1. Rh3Ru(100) (I4/mmm), 3.8 Å thin film: r2SCAN N(E) within ~0.2 eV of E_F 1.819 states/eV per atom
2. GeS2 (Fdd2), Br-on-S substitution (site 1 of 3), on 1 of 24 sublattice sites: PBEsol+D3(BJ) total spin magnetic moment of the cell 1 μ_B, maximum local spin moment 0.344 μ_B
3. CdHgZnS3 (Pmm2), Au substituting for Zn (site 2 of 2), 1 in 4: r2SCAN cell parameter a 4.090 Å, b 12.25 Å, unit cell dimension c 5.668 Å, average nearest-neighbor distance at the 4-coordinate dopant site 2.478 Å, change in average atomic volume 0.899 %
4. CsNa2Bi (Fm-3m): LDA E_f -0.4 eV/atom
5. Ni5O8 (C2/m), neutral vacant Ni site (site 1 of 3), 26 atoms/cell: HSE06 (remark: not the ground state) calculated max. energy gap near E_F 0.966 eV, calculated electronic gap between occupied and empty levels 0.966 eV, total spin magnetic moment of the cell 8 μ_B, maximum local spin moment 1.588 μ_B
6. GeMnZr(001) (I4/mmm), 13.5 Å thin film: r2SCAN vacuum work function 3.2 eV
7. BiGaIn6 (P4/mmm), neutral Bi-on-Ga antisite defect, relative to the pure elements, supercell of 32 atoms: PBEsol (remark: doubtful) ΔE_f 0.3 eV
8. PbSSeSn (Cm): r2SCAN E_f -0.6 eV/atom
9. BBrMg2N2, thin (010)-oriented layer, around 10 angstroms thick, outermost boron swapped out for gallium: vdW-DF3-opt2 ionization energy 5.2 eV
10. CN6Ti7 (C2/m), neutral vacant N site (site 1 of 3), relative to the pure elements, supercell of 42 atoms: SG4 (remark: doubtful: it includes the strain energy of another functional's geometry) ΔE_f 2.7 eV
11. Cd2Cl6Mg, neutral vacant Cl site (next to 1 Cd and 2 Mg) in a sheet, 27 atoms/cell: PBEsol+D3 (remark: doubtful) vacuum work function 4.8 eV
12. AlGeSc (Cmcm): HSE06 calculated band gap 0.0 eV
13. MgZnS2 (I-42d), neutral Zn vacancy, 32-atom cell: LDA (remark: doubtful: the moment doesn't fit the electron count, so bands are partly filled on this k-mesh) total spin magnetic moment of the cell 1.203 μ_B, maximum local spin moment 0.263 μ_B
14. F6NaRb2Ru (Fm-3m): HSE06 maximum local spin moment 0.863 μ_B
15. BBaF5(100) (Pmn21), 7.4 Å thin film: PBEsol ionization energy 7.9 eV
16. SrBiCuS2Se (Cmcm): r2SCAN E_f -1.0 eV/atom
17. CNNbTa (P3m1), O-on-N substitution (site 3 of 3), on 1 of 12 sublattice sites: PBEsol N(E) within ~0.4 eV of E_F 0.364 states/eV per atom
18. CaCdPd(001) (Pnma), 8.4 Å thin film: r2SCAN vacuum work function 2.9 eV
19. ordered AlP0.4As0.6(100) (C2), 17.7 Å thin film: PBEsol electron affinity 4.4 eV
20. K2PtSb2 (Cmcm), (100) surface, 13.8 Å film: HISS electron affinity 2.3 eV
21. LiLuS2(001) (I41/amd), 8.1 Å thin film: PBEsol surface energy per unit area 0.6 J/m^2
22. CrISe (P21/m), nanosheet, layer number N = 1: HSE06 net magnetization 1.0 Bohr magnetons per atom
23. Mo2N4TiV(11-20) (P3m1), 5.6 Å thin film: EV93 vacuum work function 3.2 eV
24. BaBi3Pd2 (R-3m): PBEsol N(E) within ~0.4 eV of E_F 0.400 states/eV per atom